* cubic FeBe₅ [F4̄3m], spin-polarized, FM: N12-SX calculated electronic band gap 0.00 eV
* orthorhombic AlRh₂Pt₃ [Cmmm]: DFT (PBEsol) calculated electronic band gap 0.00 eV
* tetragonal CuAg₂NTe₄ [I4̄2m]: HSEsol calculated electronic band gap 0.00 eV
* C20H14N4 [P-1]: vdW-DF2 calculated electronic band gap 1.97 eV
* monoclinic Fe₅VS₈ [Pm], -1.6% biaxial strain parallel to (001): DFT (PBEsol) calculated electronic band gap 0.00 eV
* GaB4As3PSb [P1], -2% biaxial strain in the (100) plane: r2SCAN meta-GGA calculated electronic band gap 0.93 eV
* Sc2FeCo3 [R-3m], +0.8% biaxial strain in the (0001) plane: HSE06 hybrid DFT calculated electronic band gap 0.00 eV
* trigonal Mn₂Li₁₄O₉ [P3̄], (0001) biaxial strain, ε_∥ = +3%, ε_⊥ = 0: HISS calculated electronic band gap 4.67 eV
* tetragonal Al₃PAs₂ [I4̄m2]: PBE0 calculated electronic band gap 2.90 eV
* BaGa2In2O7 [R32]: DD-RSH-CAM calculated electronic band gap 5.01 eV
* tetragonal Zr₄TiHfSi₄ [P4/m]: HISS calculated electronic band gap 0.00 eV
* monoclinic GaAlK₂Se₄ [C2], C2 configuration, 33% heteroatomic pairs: HSE12s calculated electronic band gap 3.62 eV